* Al3SbAs2 (P-3m1): PET-OMAD-S (machine-learned potential) lowest optical phonon frequency at Γ (imaginary shown as negative) 64.56 cm-1
* Mg2Ir3Ga (R-3m, rhombohedral): HSE06 lowest optical phonon frequency at Γ (imaginary shown as negative) -82.22 cm-1
* Ag3P (Pm-3m): HISS lowest optical phonon frequency at Γ (imaginary shown as negative) -37.19 cm-1
* TaMnNi6 (P4/mmm, tetragonal): PBEsol lowest optical phonon frequency at Γ (imaginary shown as negative) 134.5 cm-1